1. wurtzite AlN (P6₃mc, no. 186), Be dopant on an Al site (Be_Al), charge state -1: r²SCAN (remark: such values missed their lab check) N 1s ΔBE (initial state, defective minus perfect crystal, 4-atom average at 1.8 Å from the defect center) -0.95 eV, initial-state chemical shift of the nitrogen 1s binding energy for one atom 3.1 Å from the centre of the defect, referenced to the perfect lattice -0.62 eV